YScIn2N4 [Cm] (+2% biaxial strain in the (100) plane) was studied in r2SCAN, where its a equals 10.89 Å, its lattice parameter b equals 3.394 Å, its c-axis length equals 5.825 Å, its theoretical density equals 6.562 g/cm³, its average nearest-neighbour interatomic distance equals 2.311 Å and its d_min(N–first shell) equals 2.231 Å.